[DFT-PBEsol] BaAgCuAs2 in I-4m2: out-of-plane (c-axis) ρλ product = 21.41 10⁻¹⁶ Ω m²
[DFT-PBEsol] zirconium nitride (ZrN) in R3m: out-of-plane (c-axis) ρλ product = 53.78 10⁻¹⁶ Ω m²
[DFT-PBEsol] ordered TiTa0.5Nb0.5Ge in P-4m2, cell parameters taken from Sc2TaNbGe2: out-of-plane (c-axis) ρλ product = 22.32 10⁻¹⁶ Ω m²
[DFT-PBEsol] RuCoNiAl3 in P4mm, biaxial ε_∥ = +2%, (001) plane (remark: doubtful): out-of-plane (c-axis) ρλ product = 27.10 10⁻¹⁶ Ω m²
[DFT-r2SCAN] ordered Al0.5Ga0.5 in R-3m (remark: doubtful): out-of-plane (c-axis) ρλ product = 5.044 10⁻¹⁶ Ω m²
[DFT-r2SCAN] La3MgN in P4/mmm, cell parameters taken from La3ZnN: out-of-plane (c-axis) ρλ product = 21.62 10⁻¹⁶ Ω m²
[DFT-r2SCAN] CaPdCuP2 in I-4m2: out-of-plane (c-axis) ρλ product = 17.67 10⁻¹⁶ Ω m²
[DFT-r2SCAN] PtPd2NiGe2 in P-4m2: out-of-plane (c-axis) ρλ product = 48.53 10⁻¹⁶ Ω m²
[DFT-PBEsol] Cd2B in P-3m1, on the lattice of Mg2B: out-of-plane (c-axis) ρλ product = 11.32 10⁻¹⁶ Ω m²
[DFT-PBEsol] ScHf3Ta2 in P-62m: out-of-plane (c-axis) ρλ product = 12.40 10⁻¹⁶ Ω m²
[DFT-PBEsol] LaCaSi4 in P-3m1, on the lattice of SrCaSi4: out-of-plane (c-axis) ρλ product = 33.48 10⁻¹⁶ Ω m²
[DFT-PBEsol] TaAu5 in P4/mmm: out-of-plane (c-axis) ρλ product = 15.74 10⁻¹⁶ Ω m²
[DFT-r2SCAN] BaSrAg in I4mm: out-of-plane (c-axis) ρλ product = 21.35 10⁻¹⁶ Ω m²
[DFT-r2SCAN] CaSc2Te3 in P-3m1: out-of-plane (c-axis) ρλ product = 156.3 10⁻¹⁶ Ω m²
[DFT-r2SCAN] dititanium carbide (Ti2C) in P42/mnm, cell parameters taken from Zr2C: out-of-plane (c-axis) ρλ product = 9.907 10⁻¹⁶ Ω m²
[DFT-r2SCAN] NiCuIn4 in P4/mmm: out-of-plane (c-axis) ρλ product = 10.81 10⁻¹⁶ Ω m²
[DFT-PBEsol] La2Al2S in R-3m, cell parameters taken from La2Al2Se: out-of-plane (c-axis) ρλ product = 30.13 10⁻¹⁶ Ω m²
[DFT-PBEsol] YZrTe in P4/nmm, cell parameters taken from ScZrTe: out-of-plane (c-axis) ρλ product = 32.31 10⁻¹⁶ Ω m²
[DFT-r2SCAN] VAu3Cu2 in P4/mmm, cell parameters taken from VPd3Cu2: out-of-plane (c-axis) ρλ product = 13.70 10⁻¹⁶ Ω m²
[DFT-r2SCAN] SrAuZn2Sn in I4mm: out-of-plane (c-axis) ρλ product = 14.18 10⁻¹⁶ Ω m²
[DFT-PBEsol] Mg2Pt in I4/mcm, cell parameters taken from Mg2Ni: out-of-plane (c-axis) ρλ product = 22.46 10⁻¹⁶ Ω m²
[DFT-r2SCAN] TiPS in P4/nmm: out-of-plane (c-axis) ρλ product = 43.16 10⁻¹⁶ Ω m²
[DFT-r2SCAN] TaAgAl in P4/nmm: out-of-plane (c-axis) ρλ product = 73.18 10⁻¹⁶ Ω m²
[DFT-PBEsol] YNi2GeP in I4mm, cell parameters taken from YRu2GeP: out-of-plane (c-axis) ρλ product = 9.651 10⁻¹⁶ Ω m²
[DFT-r2SCAN] V2WMo2 in R-3m: out-of-plane (c-axis) ρλ product = 9.716 10⁻¹⁶ Ω m²
[DFT-r2SCAN] Mg2Cu in P63/mmc, cell parameters taken from Mg2Pd: out-of-plane (c-axis) ρλ product = 11.30 10⁻¹⁶ Ω m²
[DFT-r2SCAN] Ba2Zn in I4/mcm: out-of-plane (c-axis) ρλ product = 18.91 10⁻¹⁶ Ω m²
[DFT-PBEsol] AgCuAl in P-3m1, cell parameters taken from PtCuAl: out-of-plane (c-axis) ρλ product = 10.81 10⁻¹⁶ Ω m²
[DFT-r2SCAN] BaAuGa3 in I4mm: out-of-plane (c-axis) ρλ product = 22.23 10⁻¹⁶ Ω m²
[DFT-r2SCAN] AuNiP in P4/nmm: out-of-plane (c-axis) ρλ product = 9.077 10⁻¹⁶ Ω m²
[DFT-PBEsol] Mo4WRu in P4/mmm, cell parameters taken from Ta4WRu: out-of-plane (c-axis) ρλ product = 16.63 10⁻¹⁶ Ω m²
[DFT-PBEsol] Y3N2 in P-3m1: out-of-plane (c-axis) ρλ product = 121.3 10⁻¹⁶ Ω m²